DFT (PBEsol) gives the (100) surface of CeCoGe3 (I4mm) (8.5 Å film) a specific surface energy of 1.23 J/m2.
rev-vdW-DF2 predicts that a Li-for-Mg substitution (12-fold site) in Mg8YAg4 (C2/m, #12) (1 in 16) (remark: doubtful: it includes the strain energy of another functional's geometry) has a substitutional energy of -0.03 eV.
r2SCAN meta-GGA predicts that Pd7SnPb7 (Pm, #6) (remark: doubtful: the cells may differ in a second way, such as a distortion that only some of them made, so their differences needn't come from the stated change) has a mean bond length at the Sn site for 5-fold coordination of 2.805 Å.
HSE12s predicts that NbMnAs(10-10) (P-62m, #189) (16.7 Å film) (remark: not the ground state) has an electronic DOS in a window of about ±0.2 eV centered on the Fermi energy of 0.339 states/eV per atom, a spin polarisation near the Fermi level of 14.88 % and a largest local magnetic moment (spin contribution) of 4.174 Bohr magnetons.
DFT (PBEsol) predicts that HfNb2VO8 (Cmmm, #65) has an electronic DOS in a window of about ±0.4 eV centered on the Fermi energy of 0.413 states/eV per atom, a spin polarisation near the Fermi level of 65.65 % and a largest local magnetic moment (spin contribution) of 1.528 Bohr magnetons.
DFT (PBEsol) predicts that SrCuMnTe3 (P21/m, #11) has an electronic DOS in a window of about ±0.4 eV centered on the Fermi energy of 0.449 states/eV per atom, a spin polarisation near the Fermi level of 63.55 % and a largest local magnetic moment (spin contribution) of 3.857 Bohr magnetons.
AM05 gives HfSi2C3 (Imm2) a calculated energy band gap of 0.39 eV.
MACE-MPA-0+D3(BJ) (machine-learned potential) gives Sr2BiSbO6 (R3) a GH of 40.09 GPa, a polycrystalline Young's modulus (Hill) of 105.6 GPa, an elastic stiffness constant C11 of 178.0 GPa, an elastic stiffness constant C12 of 110.3 GPa, an elastic stiffness constant C13 of 55.21 GPa and an elastic stiffness constant C33 of 116.5 GPa.
HSE06 hybrid DFT gives HfTi2AlN(110) (Cmcm, #63) (8.9 Å film) a work function Φ of 3.47 eV.
GAM gives HfNi2ZnAl4 (I4/mmm, #139) an electronic DOS in a window of about ±0.4 eV centered on the Fermi energy of 0.376 states/eV per atom.
r2SCAN+D3(BJ)-ATM predicts that Mg5Ag6Al (C2/m, #12) has an electronic DOS in a window of about ±0.4 eV centered on the Fermi energy of 0.252 states/eV per atom.
vdW-DF-C09 predicts that a neutral Zn monovacancy (14-fold site) in MgCu3Zn9 (P-1, #2) (26-atom cell) has an electronic DOS in a window of about ±0.4 eV centered on the Fermi energy of 0.217 states/eV per atom.
HSE06 hybrid DFT predicts that a Sn-for-Nb substitution in Nb4O5 (P42/nmc, #137) (1 in 16) (remark: doubtful: a missing or small moment may come from starting with too little spin, or none) has an electronic DOS in a window of about ±0.4 eV centered on the Fermi energy of 0.150 states/eV per atom.
DFT (PBEsol) predicts that YLuO3 (Pnma) has a V/N of 13.3 Å³ per atom.
r2SCAN+SOC gives a neutral Cu-on-Pt antisite (next to 11 Cu and 1 Pt) in Pt3Cu8 (C2/m) (33-atom cell) an electronic DOS in a window of about ±0.4 eV centered on the Fermi energy of 0.346 states/eV per atom.
DFT (PBEsol) predicts that Ca5Pt2(001) (C2/c, #15) (11.2 Å film) has an electronic DOS in a window of about ±0.2 eV centered on the Fermi energy of 0.492 states/eV per atom.